WMo₂S₆ [Cm], -1.5% biaxial strain in the (001) plane by PBE+D3(BJ) → a 5.382 Å, cell parameter along the b axis 9.322 Å, cell length c 6.307 Å, D_calc 6.219 g/cc, average nearest-neighbor distance 2.392 Å, shortest center-to-vertex distance in the W coordination polyhedron 2.392 Å
In2Ga [Fmmm], Fmmm order by LAK → density of states within about 0.4 eV of the Fermi energy 0.400 states/eV per atom
Ru3Rh [P-6m2] by PBEsol → average volume per atom 13 A^3/atom
GeSi₅ [C2/m], +2.4% biaxial strain in the (100) plane by PBEsol → d_max from Ge to its first coordination shell 2.435 Å, relative change in the (100) interplanar spacing -1.716 %
hcp elemental magnesium [P6₃/mmc], -1.5% biaxial strain in the (10-10) plane by PBEsol (remark: without LO-TO splitting) → maximum zone-center phonon frequency (no LO-TO splitting) 276 cm^-1 [observed: unstrained Mg (hcp, P63/mmc): highest zone-centre phonon 7.23 THz (290 K, Γ3+ mode, from force-constant fit to measured phonon data)]
Zr₃Ge₃N₈ [R3̄m] by vdW-DF-cx → average electron effective mass 0.52 m_0
InGaAl2N4 [Cm], +1% biaxial strain in the (001) plane by PBEsol → average electron effective mass 0.19 m_0
GaY4N5 [R3m] by PBE → average volume per atom 17 A^3/atom
Sn₇Si₅ [C2] by PET-MAD-S 1.6 (machine-learned potential) → E_form 0.1 eV atom⁻¹
InCrO₃ [Pna2₁], +2.4% biaxial strain in the (100) plane by r2SCAN+rVV10 → total magnetic moment per atom 0.6 Bohr magnetons per atom
Ru2AsSe [Pmm2] by LDA (remark: without LO-TO splitting) → maximum zone-center phonon frequency (no LO-TO splitting) 288 cm^-1
TiSnTe4 [Imma] by MACE-MPA-0 (machine-learned potential) → K0 19 GPa
Bi2Te3-type In2Te3 [R-3m] by r2SCAN+D3(BJ)-ATM → density of states at the Fermi level 0.206 states/eV per atom
ordered Sc₀.₆In₀.₂Al₀.₂N [Imm2], -1.5% biaxial strain in the (001) plane by PET-OMat-S (machine-learned potential) → energy relative to the unstrained structure 6.905 meV per atom, mean in-plane stress σ∥ (positive = tensile) -6.736 GPa
AsTaF8 [Cmmm], at 0.5 GPa by PBE+D3(BJ) (remark: doubtful) → reciprocal of the direction-averaged inverse hole effective mass 2.597 m_0
spinel cadmium gallium oxide [Fd3̄m] by MACE-MPA-0 (machine-learned potential) → average volume per atom 12 A^3/atom